Computed values

tetragonal Ag2 Se4 W1 in No. 121
functional: r2SCAN+rVV10
shear modulus: 14 GPa
E: 36 GPa

NaFe6Ge6 in P6/mmm
functional: r²SCAN
shear modulus: 78 GPa
E: 189 GPa

cubic perovskite BaMoO3 in Pm-3m
functional: r2SCAN+rVV10
shear modulus: 99 GPa
E: 253 GPa
measured: shear modulus 94 GPa (cubic perovskite)

hexagonal Ga1 O3 Sc1 in No. 185
functional: r²SCAN
shear modulus: 92 GPa
E: 239 GPa

trigonal As1 Bi1 Cd1 in No. 156
functional: r2SCAN+rVV10
shear modulus: 21 GPa
E: 55 GPa

monoclinic N4 Y3 Zr1 in No. 12
functional: r²SCAN
shear modulus: 143 GPa
E: 343 GPa

orthorhombic Ca1 Ge1 Mg1 O4 in No. 62
functional: r2SCAN+rVV10
shear modulus: 55 GPa
E: 141 GPa

monoclinic In1 Te4 Zr2 in No. 10
functional: r2SCAN+rVV10
shear modulus: 19 GPa
E: 46 GPa